First-principles data

| crystal | symmetry | theory | surface energy [J m⁻²] |
|---|---|---|---|
| (111) AgAs3Ge4 surface | P-43m, #215 | r²SCAN | 0.44 |
| (10-17) AgF2Na surface | R-3m, #166 | r²SCAN | 0.50 |